formula & space group & case & experimental value & method & remark & result \\
\hline
ordered Mg$_{0.5}$Cd$_{0.5}$Se & No. 156 & - & - & PBEsol+D3 & - & volume 26 Å³/atom \\
Cr3Ni & Pm-3n & +1% biaxial strain in the (001) plane & - & AM05 & - & density of states within about 0.2 eV of the Fermi level 1.457 states/eV per atom; energy relative to the unstrained cell 3.860 meV/atom; mean in-plane stress, positive in tension 5.537 GPa \\
Ga3 N2 Sb1 & No. 155 & - & - & HSE12s & - & calculated band gap 1.7 eV \\
Ba4SbTe2Cl & I4/mmm & - & - & DFT (r2SCAN) & - & shear modulus (Hill average) 16.61 GPa; Young's modulus (Hill average) 41.54 GPa; elastic constant C11 71.54 GPa; elastic constant C12 8.74 GPa; elastic constant C13 8.98 GPa \\
CsRbCa2Sb2 & P4mm & - & - & DD-r2SCANH & - & calculated band gap 2.7 eV \\
Mn5Sn2Si & Cmmm & - & - & PBEsol+DMFT & - & largest lasting moment of a d shell in the paramagnet 2.588 μB; largest instantaneous moment of a d shell 2.956 μB \\
Hg5 Se5 Te1 Zn1 & No. 25 & - & - & PET-OMAD-S (machine-learned potential) & - & volume 29 Å³/atom \\
Be1 Cd1 Pb2 Se4 & No. 156 & - & - & hybrid DFT (HSE06) & - & volume 30 Å³/atom \\
C1 V1 & No. 63 & - & C1 V1 (cubic, Fm-3m): density 5.71 g/cm³ (theoretical (fully dense)) & DFT (PBEsol) & - & lattice constant a 2.981 Å; lattice constant b 7.556 Å; lattice constant c 2.916 Å; density 6.366 g/cm³; mean distance to the nearest neighbour 1.986 Å; shortest distance from V to another atom 2.147 Å \\
Ce1 Pt1 & No. 166 & - & Ce1 Pt1 (CrB type, Cmcm): band gap 0 eV (a metal, no gap) & DFT-LDA & - & calculated band gap 0.0 eV \\
Mg2Be2Zn3S7 & Cm & - & - & MACE-MPA-0 (machine-learned potential) & - & bulk modulus 70 GPa \\
Ca1 In5 O8 & No. 216 & - & - & MS2 & - & density of states within about 0.4 eV of the Fermi level 0.084 states/eV per atom \\
Mn5 Ni1 & No. 194 & - & - & DFT-LDA & - & net magnetic moment 0.5 μB/atom \\
RhNiAl & P3m1 & - & - & DFT (PBEsol) & - & density 8.068 g/cm³; mean distance to the nearest neighbour 2.480 Å; lattice constant a 2.700 Å; lattice constant c 12.29 Å; mean distance from the Rh site to its 12 nearest neighbours 2.660 Å \\
Al1 Nb1 Pd2 & No. 194 & - & - & PET-OMAD-S (machine-learned potential) & without LO-TO splitting & highest zone-center phonon frequency 338 cm-1 \\
Mg2 Ni9 Sc1 & No. 166 & - & - & DFT (r2SCAN) & - & density of states within about 0.4 eV of the Fermi level 0.880 states/eV per atom; spin polarisation near the Fermi level -37.57 %; largest spin moment on one atom 0.376 μB \\
Hg2 Mg1 Te5 Zn2 & No. 20 & - & - & hybrid DFT (HSE06) & - & calculated band gap 1.2 eV \\
Bi2 Ca1 O8 Sn1 & No. 44 & - & - & MACE-MPA-0+D3(BJ) (machine-learned potential) & - & shear modulus (Hill average) 37.04 GPa; Young's modulus (Hill average) 100.5 GPa; highest zone-centre vibration of the computed cell 670.5 cm⁻¹; energy relative to the Cmmm order 34.49 meV/atom; Poisson's ratio (Hill average) 0.357; longitudinal speed of sound in a polycrystal 4.912 km/s \\
As3 Bi1 La4 Mg4 O2 & No. 38 & - & - & MACE-MPA-0 (machine-learned potential) & - & lowest optical phonon at the zone centre (negative if imaginary) -33.79 cm⁻¹ \\
Bi4 Se7 Si1 & No. 164 & - & - & BEEF-vdW & - & formation energy -0.3 eV/atom \\
B2 Ca1 Fe2 & No. 139 & pressure: 2 GPa & - & DFT (r2SCAN) & - & lattice constant a 3.629 Å; lattice constant c 9.758 Å; density 4.481 g/cm³; mean distance to the nearest neighbour 2.177 Å; mean distance from the B site to its 4 nearest neighbours 1.962 Å \\
Sb1 Te1 Y2 & No. 123 & - & - & DFT (r2SCAN) & - & density 5.997 g/cm³; mean distance to the nearest neighbour 3.089 Å \\
Ni2 Pt1 Ru3 & No. 65 & - & - & DFT (PBEsol) & - & density of states within about 0.2 eV of the Fermi level 1.634 states/eV per atom \\
rhombohedral perovskite LaCuO$_{3}$ & - & uniaxial strain ε = -3% along [0001] & - & hybrid DFT (HSE06) & - & calculated band gap 0.0 eV \\
La2Sc3GaN6 & Pm & - & - & hybrid DFT (HSE06) & - & calculated band gap 1.1 eV \\
Fe2 S2 Se1 Te1 & No. 6 & - & - & PET-OMat-S (machine-learned potential) & - & shear modulus (Hill average) 75.45 GPa; Young's modulus (Hill average) 187.0 GPa; Poisson's ratio (Hill average) 0.239; longitudinal speed of sound in a polycrystal 5.886 km/s; transverse speed of sound in a polycrystal 3.447 km/s; elastic Debye temperature 445.5 K \\
CdBe4S3Te2 & Imm2 & - & - & DFT (r2SCAN) & - & hole mass (harmonic mean over directions) 0.456 m_e \\
Mo2 Nb1 Re4 Ta1 & No. 115 & - & - & OFR2 & doubtful: it includes the strain energy of another functional's geometry & formation energy -0.1 eV/atom \\
In1 Nb3 Ru4 & No. 166 & - & - & HSE03 & - & elastic constant C33 372.6 GPa; elastic constant C44 38.48 GPa; Poisson's ratio (Hill average) 0.387; longitudinal speed of sound in a polycrystal 5.477 km/s; transverse speed of sound in a polycrystal 2.350 km/s; elastic Debye temperature 316.0 K \\
Ti2IrRh5 & I4/mmm & - & - & DFT (r2SCAN) & - & volume 14 Å³/atom \\
Mn1 Se1 & No. 63 & - & - & DFT (PBEsol) & not the ground state; doubtful: it relaxed to a cell whose proportions differ from the given one's by over 8% & net magnetic moment 2.0 μB/atom \\
Cd1 F2 & - & free-standing 2D crystal & - & DFT-LDA & - & electron affinity 5.3 eV \\